Relaxed structures from a DFT study of Rh on Mg's site in MgZn7Se8 (F-43m)

They can include metastable forms and reference structures, such as a clean host or a free molecule. Learned potentials proposed many of the starting structures, and made any amorphous part.

A periodic cell (Mg3RhSe32Zn28, charge +3), relaxed in DD-RSH-CAM:
64
Lattice="0 11.4043 0 -11.4043 0 0 0 0 11.4043" pbc="T T T"
Zn -5.717 0 -0.001
Mg -5.698 5.711 0.012
Zn -0.008 5.694 0
Zn -2.918 2.901 0.101
Zn -8.508 8.491 0.103
Se -1.299 10.11 1.293
Se -10.061 1.348 1.377
Se -4.308 1.424 1.421
Se -7.178 4.231 1.443
Se -1.431 4.291 1.425
Se -9.986 7.101 1.422
Se -4.218 7.192 1.441
Se -7.119 9.979 1.424
Zn -2.892 0.108 2.884
Zn -5.717 2.867 2.868
Zn -0.107 2.902 2.912
Zn -8.542 5.692 2.867
Zn -2.87 5.715 2.863
Zn -11.3 8.516 2.887
Zn -5.694 8.54 2.863
Zn -8.506 11.3 2.913
Se -7.181 1.451 4.235
Se -9.958 4.228 4.235
Se -1.448 7.192 4.211
Se -4.218 9.963 4.211
Se -1.429 1.424 4.3
Se -4.281 4.282 4.274
Se -7.129 7.13 4.274
Se -9.986 9.981 4.301
Zn -8.555 2.854 5.713
Zn -2.874 2.868 5.71
Zn -5.712 5.699 5.705
Mg -0.02 5.711 5.692
Zn -8.542 8.536 5.712
Zn -2.871 8.539 5.687
Mg -5.698 11.391 5.693
Zn -0.008 11.403 5.708
Se -9.992 1.418 7.12
Se -7.135 4.276 7.128
Se -4.281 7.129 7.122
Se -1.431 9.979 7.111
Se -4.241 1.452 7.176
Se -1.45 4.231 7.172
Se -9.959 7.169 7.176
Se -7.179 9.96 7.173
Zn -8.522 0.078 8.514
Zn -11.332 2.889 8.514
Zn -5.719 2.855 8.548
Zn -8.555 5.691 8.55
Zn -2.875 5.692 8.535
Zn -5.718 8.535 8.536
Zn -0.109 8.492 8.501
Zn -2.919 11.301 8.5
Se -7.129 1.419 9.984
Se -4.241 4.227 9.952
Se -9.992 4.282 9.985
Se -1.429 7.103 9.98
Se -7.182 7.169 9.953
Se -4.308 9.982 9.98
Se -1.379 1.343 10.058
Se -10.065 10.03 10.058
Zn -8.521 2.889 11.326
Zn -2.892 8.519 11.295
Rh -11.367 0.042 11.366

A periodic cell (Mg3RhSe32Zn28, charge +2, net moment 1 μB), relaxed in DD-RSH-CAM with forces of up to 0.12 eV/Å left:
64
Lattice="0 11.4043 0 -11.4043 0 0 0 0 11.4043" pbc="T T T"
Rh -0.026 11.377 0.031
Zn -2.851 2.851 0.071
Zn -8.55 8.549 0.071
Se -10.02 1.382 1.286
Se -4.275 1.411 1.422
Se -7.164 4.237 1.441
Se -1.42 4.291 1.419
Se -9.988 7.125 1.423
Se -7.111 9.981 1.418
Se -1.413 9.986 1.403
Se -4.25 7.152 1.452
Zn -5.701 2.851 2.847
Zn -0.069 2.851 2.846
Zn -8.548 5.7 2.849
Zn -8.552 11.333 2.844
Zn -2.881 0.026 2.876
Zn -2.864 5.702 2.865
Zn -11.374 8.519 2.877
Zn -5.7 8.539 2.865
Se -7.181 1.438 4.211
Se -9.963 4.221 4.212
Se -1.45 7.154 4.248
Se -4.248 9.952 4.249
Se -1.424 1.412 4.271
Se -4.275 4.266 4.275
Se -7.133 7.126 4.276
Se -9.988 9.976 4.27
Mg -5.701 0 5.702
Zn -2.846 2.849 5.699
Zn -8.543 2.858 5.686
Mg -11.401 5.702 5.701
Zn -5.698 5.701 5.698
Zn -2.861 8.541 5.701
Zn -8.551 8.554 5.699
Zn -11.401 11.402 5.693
Se -9.974 1.426 7.099
Se -7.123 4.277 7.12
Se -4.274 7.127 7.131
Se -1.417 9.983 7.112
Se -4.209 1.437 7.181
Se -1.44 4.234 7.165
Se -9.964 7.192 7.181
Se -7.168 9.961 7.166
Zn -8.518 0.077 8.518
Zn -11.323 2.885 8.517
Zn -5.684 2.861 8.538
Zn -8.54 5.717 8.537
Zn -2.849 5.698 8.545
Zn -5.702 8.553 8.545
Zn -0.071 8.553 8.554
Zn -2.846 11.331 8.554
Se -7.097 1.429 9.969
Se -1.29 1.375 10.028
Se -4.212 4.221 9.962
Se -9.971 4.306 9.969
Se -1.425 7.125 9.986
Se -7.18 7.189 9.961
Se -4.275 9.976 9.986
Se -10.03 10.11 10.03
Zn -8.511 2.891 11.318
Zn -11.402 5.705 11.4
Mg -5.7 5.702 11.399
Zn -2.885 8.515 11.37
Zn -5.696 11.402 11.398

A periodic cell (Mg3RhSe32Zn28, charge +1, net moment 2 μB), relaxed in DD-RSH-CAM:
64
Lattice="0 11.4043 0 -11.4043 0 0 0 0 11.4043" pbc="T T T"
Zn -5.696 -0.001 0.001
Zn -11.4 5.706 0
Mg -5.701 5.7 0.005
Zn -2.908 2.902 0.059
Zn -8.5 8.492 0.052
Se -9.997 1.415 1.296
Se -4.29 1.423 1.437
Se -7.162 4.239 1.45
Se -1.432 4.302 1.428
Se -9.976 7.112 1.436
Se -7.104 9.97 1.427
Se -1.427 9.974 1.381
Se -4.253 7.151 1.459
Zn -2.852 -0.001 2.833
Zn -0.053 2.837 2.819
Zn -11.399 8.547 2.833
Zn -8.572 11.35 2.813
Zn -5.716 2.847 2.865
Zn -8.553 5.687 2.865
Zn -2.859 5.714 2.877
Zn -5.69 8.545 2.876
Se -7.197 1.432 4.22
Se -9.968 4.209 4.223
Se -1.421 1.408 4.264
Se -4.278 4.269 4.279
Se -7.132 7.124 4.278
Se -1.442 7.168 4.251
Se -9.991 9.979 4.263
Se -4.235 9.961 4.25
Mg -5.699 0.006 5.691
Zn -8.568 2.834 5.707
Zn -2.841 2.845 5.693
Mg -11.397 5.703 5.692
Zn -5.699 5.701 5.7
Zn -8.553 8.56 5.693
Zn -2.842 8.561 5.713
Zn -11.402 11.402 5.708
Se -9.983 1.415 7.143
Se -1.438 4.242 7.148
Se -7.13 4.269 7.11
Se -4.268 7.131 7.12
Se -7.156 9.963 7.147
Se -4.218 1.439 7.166
Se -9.96 7.18 7.162
Se -1.412 9.989 7.153
Zn -5.69 2.858 8.53
Zn -8.539 5.713 8.527
Zn -2.85 5.697 8.535
Zn -5.701 8.552 8.533
Zn -8.53 0.017 8.558
Zn -11.379 2.872 8.557
Zn -0.014 8.558 8.586
Zn -2.838 11.385 8.591
Se -4.254 4.258 9.942
Se -7.139 7.147 9.941
Se -7.098 1.427 9.963
Se -9.971 4.307 9.961
Se -1.425 7.12 9.976
Se -9.913 9.979 10.05
Se -4.28 9.975 9.978
Se -1.415 1.492 10.057
Zn -8.512 2.891 11.324
Zn -2.877 8.521 11.377
Rh 0 11.399 11.356

A periodic cell (Mg3RhSe32Zn28, net moment 3 μB), relaxed in DD-RSH-CAM:
64
Lattice="0 11.4043 0 -11.4043 0 0 0 0 11.4043" pbc="T T T"
Zn -2.851 2.847 0.001
Zn -8.554 8.55 0.001
Se -9.956 1.444 1.439
Se -4.274 1.426 1.424
Se -7.143 4.26 1.442
Se -1.425 4.273 1.423
Se -9.975 7.128 1.424
Se -4.251 7.151 1.446
Se -7.128 9.975 1.423
Se -1.433 9.967 1.429
Zn -0.001 2.848 2.849
Zn -5.705 2.851 2.849
Zn -8.549 5.697 2.85
Zn -2.851 5.703 2.85
Zn 0 8.555 2.844
Zn -8.553 11.399 2.849
Zn -2.846 11.4 2.843
Zn -5.699 8.55 2.85
Se -1.447 7.152 4.25
Se -4.25 9.953 4.249
Se -7.149 1.448 4.252
Se -1.425 1.425 4.271
Se -9.953 4.253 4.252
Se -4.272 4.276 4.271
Se -7.124 7.127 4.273
Se -9.975 9.975 4.271
Mg -5.695 -0.001 5.695
Zn -8.552 2.849 5.701
Zn -2.849 2.85 5.702
Mg -11.4 5.707 5.695
Zn -5.701 5.698 5.7
Zn -2.852 8.549 5.699
Zn -8.55 8.55 5.702
Zn 0.001 11.401 5.702
Se -9.974 1.425 7.128
Se -4.253 1.448 7.147
Se -7.127 4.275 7.127
Se -1.444 4.259 7.143
Se -9.952 7.149 7.148
Se -4.275 7.127 7.124
Se -7.142 9.956 7.142
Se -1.425 9.975 7.128
Zn -2.851 5.697 8.549
Zn -5.704 8.549 8.55
Zn -5.701 2.849 8.551
Zn 0 2.85 8.55
Zn -8.552 5.7 8.552
Zn -0.001 8.55 8.554
Zn -8.551 11.399 8.551
Zn -2.851 11.399 8.553
Se -7.128 1.425 9.973
Se -1.441 1.442 9.958
Se -9.976 4.274 9.974
Se -4.252 4.253 9.952
Se -7.148 7.149 9.953
Se -1.425 7.128 9.974
Se -9.96 9.961 9.96
Se -4.273 9.976 9.975
Rh -11.395 0.009 11.395
Zn -8.549 2.851 11.402
Mg -5.695 5.707 11.398
Zn 0 5.7 11.403
Zn -2.846 8.555 11.401
Zn -5.702 11.401 11.403

A periodic cell (Mg3RhSe32Zn28, charge -1, net moment 2 μB), relaxed in DD-RSH-CAM:
64
Lattice="0 11.4043 0 -11.4043 0 0 0 0 11.4043" pbc="T T T"
Zn -2.87 8.529 0.009
Rh -0.137 11.271 0.123
Se -9.977 1.425 1.363
Se -4.254 1.432 1.411
Se -7.152 4.248 1.439
Se -1.414 4.276 1.413
Se -9.968 7.145 1.411
Se -7.125 9.987 1.413
Se -4.284 7.117 1.452
Se -1.574 9.823 1.582
Zn -8.589 0.041 2.79
Zn -11.36 2.814 2.791
Zn -5.694 2.846 2.829
Zn -8.554 5.705 2.83
Zn -2.844 5.691 2.842
Zn -5.71 8.557 2.842
Zn -0.005 8.524 2.877
Zn -2.874 11.393 2.875
Se -7.15 1.449 4.231
Se -9.951 4.252 4.232
Se -1.412 1.433 4.255
Se -4.273 4.27 4.27
Se -7.131 7.128 4.271
Se -1.454 7.115 4.285
Se -4.285 9.947 4.284
Se -9.967 9.989 4.256
Zn -11.396 0.004 5.692
Mg -5.714 0.017 5.712
Zn -2.832 2.848 5.693
Zn -8.547 2.854 5.681
Mg -11.383 5.687 5.713
Zn -5.696 5.704 5.695
Zn -8.552 8.569 5.694
Zn -2.844 8.557 5.709
Se -9.963 1.437 7.109
Se -4.234 1.451 7.147
Se -7.121 4.28 7.119
Se -1.442 4.252 7.149
Se -4.273 7.128 7.13
Se -9.95 7.168 7.147
Se -1.415 9.986 7.124
Se -7.149 9.96 7.151
Zn -5.683 2.854 8.546
Zn -8.545 5.719 8.546
Zn -2.792 0.043 8.585
Zn -11.402 2.838 8.562
Zn -2.832 5.708 8.555
Zn -11.359 8.609 8.585
Zn -5.692 8.57 8.555
Zn -8.566 11.401 8.565
Se -7.111 1.437 9.963
Se -1.366 1.433 9.968
Se -9.963 4.291 9.962
Se -4.234 4.253 9.95
Se -1.411 7.146 9.968
Se -7.148 7.169 9.951
Se -9.974 10.036 9.972
Se -4.253 9.99 9.969
Zn -5.692 0.004 11.396
Zn -8.569 2.832 11.402
Zn -2.792 2.815 11.359
Zn -11.396 5.708 11.395
Mg -5.715 5.688 11.384
Zn -8.588 8.61 11.359

A periodic cell (Mg3RhSe32Zn28, charge -2, net moment 1 μB), relaxed in DD-RSH-CAM:
64
Lattice="0 11.4043 0 -11.4043 0 0 0 0 11.4043" pbc="T T T"
Zn -8.563 2.821 0.035
Zn -2.81 8.588 0.046
Rh -0.105 0.152 0.107
Se -9.893 1.419 1.429
Se -4.241 1.43 1.409
Se -1.405 4.242 1.405
Se -7.118 4.279 1.44
Se -9.967 7.144 1.415
Se -4.249 7.132 1.442
Se -7.116 9.975 1.418
Se -1.405 9.957 1.404
Zn -8.543 0.04 2.835
Zn -11.317 2.792 2.788
Zn -5.681 2.846 2.825
Zn -8.549 5.711 2.831
Zn -2.819 5.678 2.819
Zn -5.688 8.552 2.833
Zn -0.046 8.589 2.809
Zn -2.79 11.341 2.789
Se -1.409 1.431 4.241
Se -1.442 7.132 4.248
Se -4.247 9.958 4.246
Se -7.109 1.46 4.269
Se -9.948 4.268 4.25
Se -4.263 4.284 4.263
Se -7.124 7.14 4.273
Se -9.963 9.978 4.259
Zn -11.395 0.002 5.688
Zn -2.825 2.846 5.681
Zn -8.548 2.853 5.694
Mg -11.382 5.723 5.702
Zn -5.698 5.706 5.698
Zn -8.564 8.565 5.711
Zn -2.833 8.552 5.687
Mg -5.701 11.383 5.701
Se -9.963 1.434 7.116
Se -4.269 1.46 7.109
Se -7.132 4.293 7.132
Se -1.44 4.279 7.118
Se -4.273 7.14 7.123
Se -1.419 9.975 7.116
Se -9.967 7.179 7.173
Se -7.162 9.969 7.162
Zn -2.835 0.04 8.543
Zn -5.694 2.853 8.548
Zn -2.831 5.711 8.548
Zn -0.035 2.82 8.564
Zn -8.571 5.715 8.571
Zn -5.711 8.565 8.563
Zn -11.353 8.653 8.634
Zn -8.619 11.367 8.619
Se -1.428 1.417 9.894
Se -4.25 4.268 9.947
Se -7.116 1.434 9.963
Se -9.971 4.263 9.971
Se -1.415 7.143 9.967
Se -7.173 7.179 9.966
Se -4.26 9.978 9.963
Se -10.06 10.095 10.06
Zn -2.788 2.792 11.316
Zn -5.688 0.002 11.394
Zn -11.397 5.702 11.397
Mg -5.702 5.723 11.381
Zn -8.634 8.653 11.352

A periodic cell (Mg3RhSe32Zn28, charge -3), relaxed in DD-RSH-CAM:
64
Lattice="0 11.4043 0 -11.4043 0 0 0 0 11.4043" pbc="T T T"
Zn -0.021 5.698 0.02
Zn -2.767 8.63 0.057
Rh -0.232 0.471 0.239
Zn -2.196 2.116 0.393
Se -9.653 1.421 1.38
Se -1.439 4.326 1.435
Se -7.084 4.363 1.43
Se -9.975 7.158 1.418
Se -4.237 7.177 1.424
Se -7.088 9.95 1.403
Se -1.425 10.074 1.426
Se -4.302 1.378 1.473
Zn -0.386 2.12 2.195
Zn -5.682 2.904 2.813
Zn -2.825 5.729 2.826
Zn -5.721 8.503 2.826
Zn -0.055 8.63 2.768
Zn -8.464 0.008 2.859
Zn -8.624 5.655 2.879
Zn -2.916 11.271 2.915
Se -10.036 4.179 4.158
Se -1.423 7.177 4.238
Se -9.953 9.996 4.247
Se -1.473 1.376 4.301
Se -7.089 1.5 4.267
Se -4.269 4.329 4.27
Se -7.163 7.127 4.281
Se -4.341 9.875 4.341
Zn -8.575 2.941 5.618
Mg -11.308 5.724 5.625
Zn -11.379 0.017 5.693
Mg -5.744 0.016 5.745
Zn -2.811 2.902 5.684
Zn -5.715 5.727 5.714
Zn -2.827 8.503 5.72
Zn -8.567 8.578 5.714
Se -9.919 1.456 7.073
Se -4.266 1.5 7.09
Se -7.135 4.304 7.131
Se -1.429 4.362 7.086
Se -1.405 9.951 7.088
Se -4.283 7.127 7.161
Se -9.978 7.219 7.194
Se -7.21 9.99 7.21
Zn -2.858 0.01 8.467
Zn -11.379 2.901 8.463
Zn -5.621 2.941 8.571
Zn -8.56 5.74 8.558
Zn -2.879 5.657 8.621
Zn -5.715 8.578 8.567
Zn -8.674 0.009 8.673
Zn -11.363 8.689 8.677
Se -1.383 1.422 9.663
Se -7.073 1.455 9.918
Se -4.166 4.185 10.029
Se -9.965 4.297 9.965
Se -7.196 7.22 9.975
Se -1.418 7.159 9.974
Se -4.246 9.995 9.952
Se -10.168 10.208 10.168
Mg -5.628 5.728 11.308
Zn -5.692 0.016 11.378
Zn -8.459 2.905 11.377
Zn -8.678 8.688 11.363
